Relaxed structures from a DFT study of MgCp2 adsorbed on bare anatase TiO2(101)

They can include metastable forms and reference structures, such as a clean host or a free molecule. Learned potentials proposed many of the starting structures, and made any amorphous part.

A slab (C10H10MgO96Ti48), relaxed in r2SCAN+rVV10 with the first 36 atoms held:
165
Lattice="11.3252 0 0 0 10.2475 0 0 0 34" pbc="T T F"
O 3.773 1.525 5
O 7.548 1.525 5
O 11.323 1.525 5
O 1.885 6.649 5
O 5.661 6.649 5
O 9.436 6.649 5
O 1.886 3.627 5.66
O 5.661 3.627 5.66
O 9.436 3.627 5.66
O 3.773 8.751 5.66
O 7.548 8.751 5.66
O 11.323 8.751 5.66
Ti 3.774 3.12 5.878
Ti 7.549 3.12 5.878
Ti 11.324 3.12 5.878
Ti 1.886 8.243 5.878
Ti 5.661 8.243 5.878
Ti 9.436 8.243 5.878
Ti 3.773 0.345 6.408
Ti 7.548 0.345 6.408
Ti 11.323 0.345 6.408
O 3.773 5.083 6.402
O 7.548 5.083 6.402
O 11.323 5.083 6.402
Ti 1.885 5.469 6.408
Ti 5.66 5.469 6.408
Ti 9.435 5.469 6.408
O 1.886 10.207 6.402
O 5.661 10.207 6.402
O 9.436 10.207 6.402
O 3.773 2.171 7.378
O 7.549 2.171 7.378
O 11.324 2.171 7.378
O 1.886 7.295 7.378
O 5.661 7.295 7.378
O 9.436 7.295 7.378
O 1.886 5.045 8.449
O 5.66 5.044 8.445
O 9.435 5.045 8.451
O 0 10.156 8.465
O 3.772 10.161 8.455
O 7.55 10.162 8.454
Ti 11.324 1.647 9.317
Ti 3.771 1.668 9.323
Ti 7.547 1.672 9.318
Ti 1.886 6.799 9.319
Ti 5.66 6.8 9.318
Ti 9.441 6.793 9.314
O 1.883 2.064 9.373
O 5.66 2.067 9.368
O 9.436 2.063 9.374
O -0.001 7.196 9.373
O 3.773 7.199 9.37
O 7.55 7.198 9.369
O 3.772 3.565 9.932
O 7.548 3.565 9.93
O 11.323 3.565 9.928
Ti 1.879 3.947 9.984
Ti 9.442 3.94 9.993
Ti 5.659 3.951 9.979
O 1.886 8.687 9.961
O 5.662 8.688 9.957
O 9.438 8.688 9.955
Ti 3.773 9.079 10.001
Ti 7.552 9.072 9.992
Ti 11.323 9.065 10.038
O 3.774 0.612 10.847
O 7.542 0.611 10.847
O 1.881 5.739 10.842
O 5.661 5.735 10.835
O 9.448 5.741 10.844
O 11.321 0.604 10.854
O 1.878 3.54 11.943
O 5.661 3.538 11.945
O 9.435 3.534 11.944
O 11.321 8.641 12.013
O 3.766 8.662 11.976
O 7.567 8.655 11.969
Ti 3.768 0.191 12.824
Ti 7.543 0.205 12.8
Ti 11.321 0.155 12.815
Ti 1.889 5.33 12.794
Ti 5.658 5.327 12.797
Ti 9.448 5.327 12.786
O 7.555 5.721 12.848
O 1.882 0.567 12.866
O 5.658 0.575 12.865
O 9.432 0.566 12.862
O 0.001 5.716 12.891
O 3.774 5.71 12.859
O 3.769 2.08 13.404
O 7.543 2.072 13.423
O 11.322 2.077 13.404
O 5.657 7.206 13.404
Ti 1.874 2.468 13.459
Ti 5.654 2.482 13.467
Ti 9.446 2.452 13.478
O 1.895 7.195 13.459
O 9.439 7.184 13.527
Ti 3.777 7.605 13.504
Ti 7.55 7.588 13.481
Ti 0.009 7.575 13.627
O 1.902 4.225 14.327
O 5.668 4.239 14.331
O 9.43 4.226 14.308
O 3.77 9.364 14.377
O 7.538 9.363 14.362
O 11.314 9.382 14.392
O 1.877 1.983 15.403
O 5.619 2 15.411
O 9.458 1.991 15.414
O 3.814 7.123 15.448
O 7.41 7.147 15.437
O 0.11 7.168 15.547
Ti 1.906 3.847 16.332
Ti 9.445 3.853 16.284
O 7.537 4.229 16.345
O 0.016 4.28 16.338
Ti 7.567 9.002 16.327
O 9.427 9.399 16.346
Ti 5.67 3.816 16.38
O 3.794 4.214 16.358
Ti 3.757 8.936 16.428
Ti 11.304 8.922 16.387
O 1.866 9.306 16.479
O 5.667 9.303 16.48
Ti 5.641 1.047 16.905
Ti 1.866 1.062 16.92
Ti 3.794 6.161 16.942
Ti 7.541 6.165 16.899
O 7.53 0.588 17.027
Ti 9.458 1.081 16.984
O 9.411 5.692 16.967
O 3.759 0.546 17.138
O 1.928 5.672 17.122
O -0.001 0.571 17.16
O 5.676 5.655 17.207
Ti 11.32 6.085 17.171
O 9.47 2.756 17.745
O 5.679 2.639 17.79
O 1.879 2.677 17.765
O 3.766 7.755 17.832
O 7.836 7.764 17.823
O 10.977 7.848 17.889
H 0.416 4.2 18.871
H 8.968 1.342 19.137
Mg 9.414 8.231 19.165
C 0.062 5.14 19.281
H 9.22 4.68 19.516
H 6.838 9.995 19.518
C 8.993 0.361 19.595
C 10.056 5.32 19.759
H 1.954 6.211 19.84
C 0.888 6.09 19.97
C 7.808 9.915 19.985
H 11.03 0.383 20.52
C 10.025 10.234 20.513
C 10.058 6.385 20.66
C 0.083 6.855 20.788
C 8.115 9.111 21.084
H 9.223 6.662 21.288
H 0.418 7.671 21.41
C 9.482 9.323 21.42
H 7.429 8.453 21.598
H 10.008 8.841 22.229

A slab (C10H10MgO96Ti48), relaxed in r2SCAN+rVV10 with the first 36 atoms held:
165
Lattice="11.3252 0 0 0 10.2475 0 0 0 34" pbc="T T F"
O 3.773 1.525 5
O 7.548 1.525 5
O 11.323 1.525 5
O 1.885 6.649 5
O 5.661 6.649 5
O 9.436 6.649 5
O 1.886 3.627 5.66
O 5.661 3.627 5.66
O 9.436 3.627 5.66
O 3.773 8.751 5.66
O 7.548 8.751 5.66
O 11.323 8.751 5.66
Ti 3.774 3.12 5.878
Ti 7.549 3.12 5.878
Ti 11.324 3.12 5.878
Ti 1.886 8.243 5.878
Ti 5.661 8.243 5.878
Ti 9.436 8.243 5.878
Ti 3.773 0.345 6.408
Ti 7.548 0.345 6.408
Ti 11.323 0.345 6.408
O 3.773 5.083 6.402
O 7.548 5.083 6.402
O 11.323 5.083 6.402
Ti 1.885 5.469 6.408
Ti 5.66 5.469 6.408
Ti 9.435 5.469 6.408
O 1.886 10.207 6.402
O 5.661 10.207 6.402
O 9.436 10.207 6.402
O 3.773 2.171 7.378
O 7.549 2.171 7.378
O 11.324 2.171 7.378
O 1.886 7.295 7.378
O 5.661 7.295 7.378
O 9.436 7.295 7.378
O 3.772 10.168 8.449
O 7.547 10.166 8.447
O 1.886 5.035 8.464
O 5.658 5.039 8.454
O 9.436 5.04 8.453
O 11.321 10.166 8.456
Ti 0.001 1.658 9.31
Ti 3.771 1.676 9.318
Ti 7.546 1.676 9.318
Ti 1.885 6.777 9.316
Ti 5.657 6.794 9.322
Ti 9.433 6.799 9.317
O 1.885 2.072 9.375
O 5.66 2.075 9.37
O 9.437 2.073 9.371
O 3.77 7.19 9.371
O 7.546 7.193 9.367
O 11.322 7.189 9.375
O 1.884 8.689 9.933
O 5.658 8.69 9.938
O 9.434 8.689 9.937
O 3.771 3.564 9.956
O 7.548 3.565 9.952
O 11.324 3.566 9.952
Ti 1.881 3.942 10.03
Ti 9.441 3.949 9.989
Ti 5.659 3.955 9.998
Ti 0.003 9.058 10.018
Ti 3.766 9.073 9.985
Ti 7.545 9.075 9.983
O 0.007 0.616 10.845
O 3.77 0.614 10.841
O 7.544 0.611 10.836
O 5.661 5.739 10.847
O 9.43 5.741 10.846
O 1.881 5.734 10.854
O 3.759 8.661 11.948
O 1.884 3.53 12.003
O 5.651 3.544 11.97
O 9.446 3.544 11.964
O 7.549 8.66 11.952
O 11.322 8.654 11.964
Ti 0.006 0.186 12.78
Ti 3.773 0.209 12.796
Ti 7.54 0.204 12.796
O 9.438 0.598 12.844
Ti 1.878 5.301 12.809
Ti 5.654 5.323 12.819
Ti 9.433 5.345 12.793
O 1.885 0.594 12.882
O 5.659 0.586 12.858
O 3.766 5.699 12.871
O 7.546 5.704 12.871
O 11.318 5.71 12.863
O 3.779 2.077 13.442
O 7.541 2.087 13.393
O 1.883 7.203 13.441
O 5.655 7.207 13.41
O 9.427 7.201 13.445
O 11.323 2.068 13.503
Ti 5.661 2.485 13.494
Ti 9.441 2.463 13.463
Ti 3.762 7.601 13.469
Ti 7.54 7.609 13.481
Ti 1.884 2.454 13.59
Ti 0.004 7.572 13.557
O 3.789 9.357 14.331
O 7.55 9.367 14.338
O 11.316 9.372 14.318
O 5.658 4.244 14.368
O 9.454 4.25 14.359
O 1.846 4.265 14.382
O 5.687 2.003 15.441
O 9.294 2.034 15.406
O 3.788 7.122 15.421
O 7.494 7.126 15.433
O 1.993 2.052 15.51
O 11.317 7.145 15.471
Ti 9.453 3.907 16.301
Ti 0.001 8.989 16.293
Ti 3.788 8.969 16.345
O 1.91 9.415 16.324
Ti 1.878 3.841 16.355
Ti 5.651 3.828 16.414
O 3.759 4.212 16.442
O 11.315 4.276 16.443
Ti 7.539 8.941 16.381
O 5.669 9.35 16.364
O 9.413 9.358 16.358
O 7.551 4.196 16.452
Ti 9.405 1.04 16.855
Ti 5.676 1.054 16.939
Ti 3.766 6.198 16.936
Ti 7.533 6.177 16.939
O 11.295 0.613 16.959
O 9.416 5.717 17.021
Ti 1.908 0.979 17.092
Ti 0.015 6.234 17.142
O 7.547 0.545 17.189
O 3.807 0.555 17.153
O 1.896 5.715 17.158
O 5.649 5.671 17.168
O 9.644 2.63 17.805
O 1.643 2.734 17.847
O 5.649 2.65 17.821
O 3.754 7.814 17.783
O 7.548 7.784 17.805
O 0.069 7.964 17.774
Mg 11.303 2.814 18.915
H 2.042 9.44 18.884
C 1.776 0.153 19.317
H 9.576 7.406 19.381
C 11.264 5.971 19.612
H 0.816 6.604 19.555
H 10.904 10.09 19.602
C 9.929 6.444 19.72
C 0.464 0.424 19.829
H 3.753 1.024 19.899
C 2.682 0.992 20.04
C 11.292 4.665 20.209
C 9.14 5.438 20.273
H 8.072 5.484 20.441
H 0.875 4.197 20.578
C 9.975 4.355 20.611
C 0.575 1.438 20.784
C 1.957 1.793 20.899
H 9.649 3.459 21.124
H 11.103 1.79 21.427
H 2.359 2.554 21.553
